DFT results

According to LDA, the Ni-Cu-Al compound NiCuAl [P3m1, #156] has a compression modulus of 168 GPa.

At the PET-OMAD-S (machine-learned potential) level, wurtzite AlN [P63mc] (+1.2% biaxial strain in the (0001) plane) shows an elastic strain energy of 4.048 meV/atom and a mean in-plane stress σ_∥ (positive = tensile) of 5.014 GPa.

At the PBE level, the titanium molybdenum hafnium carbide TiMoHfC [P63mc, #186] (remark: doubtful: it includes the strain energy of another functional's geometry) shows a ΔH_f of -0.27 eV/atom.

At the PBEsol level, GaAlP2 [P-4m2] shows a compression modulus of 86 GPa.